According to DFT (PBEsol), RuCo3Ni2 in P3m1, No. 156 has an E_f of 0.09 eV atom⁻¹.
According to PET-MAD-S 1.6 (machine-learned potential), Sr2MgGa7 in C222 has an E_f of -0.48 eV atom⁻¹.
According to DFT-LDA, WIr in P4/nmm, No. 129 has an E_f of -0.13 eV atom⁻¹.
According to DFT (PBEsol), InFeF6 in P-1 has an E_f of -2.31 eV atom⁻¹.
At the r²SCAN+D3(BJ) level, MoVSe4 in P-6m2, No. 187 shows an E_f of -0.79 eV atom⁻¹.
According to r2SCAN meta-GGA, TiIrMgAl in F-43m, No. 216 has an E_f of -0.75 eV atom⁻¹.
At the DFT (PBEsol) level, ordered Sr0.5Ca0.5Br in R-3m, No. 166 shows an E_f of -1.49 eV atom⁻¹.
According to PBEsol+D3, Na2SrGeI6 in R3, No. 146 has an E_f of -1.52 eV atom⁻¹.